First-principles data

| crystal | space group | case | theory | remark | result |
|---|---|---|---|---|---|
| In-Ga-O in the amorphous phase (In:Ga at. ratio 3:1) | - | O atom (bonded to 2 In and 1 Ga; to 3 In and 1 Ga without the defect; 2.60 Å from the defect) at interstitial H (charge +1; as a hydroxyl; nearest metals Ga at 2.3 Å, In at 2.6 Å, In at 2.8 Å, In at 3.0 Å and In at 3.0 Å) | r2SCAN | such values missed their lab check; a learned potential made the glass | C_Q(¹⁷O) 5.95 MHz; asymmetry parameter of the nuclear quadrupole interaction 0.46 |
| gas-phase dissociation BCl2(Me-amd)⁺ → BCl2⁺ + Me-amd | - | Me-amd: N,N'-dimethylacetamidinato | ωB97M-V//ωB97X-D3(BJ) | not checked against measurements | D(0 K) 4.28 eV |
| the gas-phase reaction HfCpMe3 → HfCpMe2 + Me | - | - | r²SCAN-D4//PBE0-D3(BJ) | not checked against measurements | bond strength as the dissociation enthalpy at T = 298 K 307.8 kJ mol⁻¹ |
| reaction Al(CH3CH(CH2)CH3)2(Cp)* → Al(CH3CH(CH2)CH3)(Cp)* + CH3CH(CH2)CH3* on Al-terminated θ-CuAl2(001) | - | - | rev-vdW-DF2 | this method puts whole depositions too far uphill; a bond is so stretched that an adsorbate may be little more than its pieces | ΔE$_{rxn}$ (species adsorbed separately) -0.27 eV |
| trigonal YOF | - | P atom occupying an O lattice site ($\mathrm{P_{O}}$) | r²SCAN with HSE06 band edges | an unsure finite-size correction; the host's gap may be too narrow; this method missed its lab check | (+3/+5) CTL above the VBM 2.65 eV; (+3/+5) CTL below the CBM 3.99 eV; (+1/+3) CTL above the VBM 2.95 eV; (+1/+3) CTL below the CBM 3.69 eV |
| formation of C* and OH* from CH* and O* on the Mo(321) facet | - | - | optB88-vdW//rev-vdW-DF2 | the same calculation in rev-vdW-DF2 missed its lab check | activation energy relative to the separately adsorbed reactants 1.30 eV |
| InGaZnO4 | P2/m | P on O's site, Ga and Zn ordered in rows, charge +2, spin 1/2, on the O site with 2 Ga and 2 Zn at a mean 2.03 Å, about C1 symmetry, nucleus: Ga with 4 O at 1.85 to 2.18 Å and 1 P at 2.32 Å, 2.32 Å from the atom with the most spin | DD-PBE0 on HSE06 geometries | this charge is never the stable one; the isotropic part lacks core polarization | isotropic hf interaction constant a of ⁶⁹Ga 19.6 MHz; axial hyperfine coupling constant b of ⁶⁹Ga (with A∥ = a + 2b) 8.58 MHz |
| an isolated pair of neutral Ga and Ir atoms | - | lowest electronic state found, spin-unrestricted | scalar-relativistic CCSD(T) | unlike r2SCAN's | net number of unpaired spins at a separation of 1.6 Å 0.00 |
| CH$_3$C(CH$_2$)NH$_2$* on Si-terminated CoSi$_2$(111) | - | - | detailed balance with unit sticking on rev-vdW-DF2 | this method missed its lab check on binding energies | log10 of the desorption rate constant in s⁻¹ at 200 °C 5.5; log10 of the desorption rate constant in s⁻¹ at 300 °C 7.5; log10 of the desorption rate constant in s⁻¹ at 400 °C 8.8 |
| LaAuSn | P6$_3$mc | geometry optimized at the r²SCAN level | r2SCAN | its Fermi surface is small, so slight doping could change this greatly | specific Sharvin conductance, (0001) plane 0.0200 ×10¹⁵ S/m²; specific Sharvin conductance, (10$\bar{1}$0) plane 0.0307 ×10¹⁵ S/m²; specific Sharvin conductance, (11$\bar{2}$0) plane 0.0305 ×10¹⁵ S/m²; specific Sharvin conductance, (10$\bar{1}$1) plane 0.0291 ×10¹⁵ S/m² |
| gaseous ZnMeI | - | name: iodo(methyl)zinc | PBE0-D3(BJ)//ωB97X-D3(BJ) | - | ionization energy without geometry relaxation 9.45 eV |
| chlorinated ($\bar{1}$11) facet of m-HfO$_2$ carrying 9.2 Cl per square nanometre | - | ligand transfer Cl* + CH3COOH → CH3COO* + HCl, which hands CH3COO to a top Hf atom (originally bonded to 4 O and 3 Cl), 1.31 nm² supercell | r²SCAN+rVV10 | not checked against measurements; a far lower form of the product probably exists; includes the strain of a crowded layer; the product has a lower form | ΔE$_{rxn}$ (separated reactants → separated products) 0.06 eV; desorption energy of the volatile product 0.32 eV |
| wurtzite Al0.75Sc0.25N with Zn on 2.08% of the cation sites and O on 2.08% of the anion sites | - | stress-free, one quasi-random Al35Sc12ZnN47O cell, uniform polarization reversal through the layered hexagonal structure | r2SCAN | not checked against measurements | switching barrier E$_b$ 137.6 meV per formula unit; total energy change on polarization reversal with the dopant configuration frozen 10.9 meV per formula unit |
| aqueous acidic Si–N hydrolysis in a silicon nitride cluster model (ring Si(NH$_2$)$_2$NH(SiH$_2$NH), site Si(NH$_2$)$_2$-NH, acid H$_3$O⁺) | - | with 3 extra explicit water molecules and 1 M etchant, via an associative route | ωB97M-V/SMD//B3LYP-D4 | this method missed its lab check; in ωB97M-V/SMD it lies below a neighboring minimum, so is no barrier from that side | relative Gibbs energy of TS2 (hydrogen transfer, 25 °C, separated reactants as zero) -7.0 kJ mol⁻¹; Gibbs free energy of TS3 (2 H transfers) relative to the separated reactants at 25 °C -10.9 kJ mol⁻¹ |
| Cu$_2$O(100) with 5.6×10¹⁴ cm⁻² bridging OH (copper native oxide model) | - | reaction O-H* + Mo(NtBu)2(NMe2)2 → O-Mo(NtBu)2(NMe2)* + HNMe2 (Mo(NtBu)2(NMe2)2 = bis(tert-butylimido)bis(dimethylamido)molybdenum), surface cell area 1.43 nm² | r²SCAN+rVV10 | - | H–N separation at the saddle point for the bond that forms 1.45 Å; Mo–O separation at the saddle point for the bond that forms 2.41 Å; O–H separation at the saddle point for the bond that breaks 1.09 Å; Mo–N separation at the saddle point for the bond that breaks 2.12 Å; lower limit of the transition-state imaginary frequency 110 cm^-1; zero-point energy of the transition state less that of the separated reactants 0.02 eV |
| the gas-phase ion-pair formation e⁻ + SeOCl2 → SeOCl⁺ + Cl⁻ + e⁻ | - | - | CCSD(T)//ωB97X-D3(BJ) | not checked against measurements | thermodynamic energy threshold E$_{thr}$ at 0 K 8.08 eV |
| bulk GaN (P63mc) in which beryllium occupies 2.78% of the gallium positions (impurity density 1.2×10²¹ cm⁻³) | - | neutral dopants in a periodic supercell, undoped r2SCAN lattice parameters, without SOC | r2SCAN | the same calculation in HSE06 missed its lab check | optical bandgap increase with E$_F$ lowered rigidly in the undoped host bands to give the same hole count 0.284 eV; optical hole mass with E$_F$ shifted rigidly in the undoped host bands to give the same hole count 1.45 m_e; ħω_p (unscreened, undoped host in the RBA, equal hole density) 1.08 eV |
| Al_Ta substitutional defect in amorphous Ni$_{50}$Ta$_{50}$ | - | averaged over the different sites | PBEsol on r²SCAN geometries | not checked against measurements; a learned potential made the glass; only 2 sites gave a value | substitution energy relative to bulk Al and bulk Ta -0.79 eV |
| Al$_3$Ti | I4/mmm | isolated 0.23 nm thick (112) slab, D022 structure, 1 atomic layer, 300 K, current along [1-10] | PBEsol on rescaled r²SCAN geometries | not checked against measurements | ballistic conductance per unit width for a Fermi level shift of -0.2 eV 3.57 G₀/nm; ballistic conductance per unit width for a Fermi level shift of -0.1 eV 3.01 G₀/nm; ballistic conductance per unit width for a Fermi level shift of +0.1 eV 3.18 G₀/nm; ballistic conductance per unit width for a Fermi level shift of +0.2 eV 3.54 G₀/nm |
| amorphous Al$_2$O$_3$ with 7.2 OH groups/nm² | - | surface Al atom (bonded to 4 O, and to O of the adsorbate; 2.4 Å below the adsorbate-free surface's top heavy atom) beside reacted CO2 (turned into CHO3 (with OH from the slab, on Al)), θ = 0.90 nm⁻² | r²SCAN ΔSCF on r²SCAN+rVV10 geometries | one small patch, and a learned potential made the glass; the surface is metastable, as it has a lower form; its calibration, in a metal, may not carry over; other products may be lower | Al 2p3/2 BE (vs. E$_{vac}$ of the adsorbate-free surface, one-point calibration to experiment) 80.30 eV |
| reaction [VO(C$_2$H$_5$NO$_2$)(OH)$_2$(H$_2$O)$_2$]⁺ ⇌ [VO$_2$(C$_2$H$_4$NO$_2$)(H$_2$O)] + 2 H$_2$O + H⁺ in aqueous solution | - | ligand, in any protonation state: glycinate | ωB97M-V/SMD//B3LYP-D4 with no outer waters and a literature proton hydration energy | this method missed its lab check; the method's mean absolute error on like measurements is 4.1 log units | pK_a at 25 °C -6.3; standard Gibbs free energy of reaction at 25 °C -35.8 kJ mol⁻¹ |
| amorphous SiO$_2$ with 4.1 OH/nm² | - | reaction O-H* + Hf(MeCp)2Me(OMe) → O-Hf(MeCp)2Me* + MeOH (Hf(MeCp)2Me(OMe) = methoxo(methyl)bis(methylcyclopentadienyl)hafnium) at a full inhibitor layer of (dimethylamino)trimethylsilane (bound by SiMe3(NMe2) + H* → SiC3H9* + C2H7N; 2.8 per nm²), less one molecule per cell,, surface cell area 1.45 nm² | HSE06-D3(BJ)//r²SCAN+rVV10 | not checked against measurements; one patch of a glass that a learned potential made; the slab has a lower form | reaction energy with the products still adsorbed, referenced to the separated reactants -0.41 eV |
| 2H-WSe$_2$ (P63/mmc) with 12.5% of the W atoms replaced by Ta (2.0×10²¹ cm⁻³) | - | non-SOC calculation, bulk layered phase, ordered array of charge-neutral dopants, undoped lattice constants from r2SCAN+rVV10 | LAK on r²SCAN+rVV10 geometries | the same calculation in HSE06 missed its lab check | optical hole mass with E$_F$ shifted rigidly in the undoped host bands to give the same hole count 0.881 m_e; ħω_p (unscreened, undoped host in the RBA, equal hole density) 1.78 eV |
| wurtzite GaN | P6$_3$mc | B-vacancy pair ($\mathrm{B_{Ga}}$–$\mathrm{V_{Ga}}$), charge -1, spin 1, about C1 symmetry, nucleus: Ga with 4 N at 1.93 to 1.99 Å, 1.99 Å from the atom with the most spin | DD-PBE0 on HSE06 geometries | - | ⁶⁹Ga quadrupolar coupling constant C$_Q$ 17.7 MHz; Voronoi spin population of the atom -0.006 electrons |